RbHgBeF6 (C2) was studied in DFT-r2SCAN, where its size of the Be NMR quadrupolar coupling CQ equals 0.146 MHz and its highest-frequency Be NQR line equals 0.084 MHz.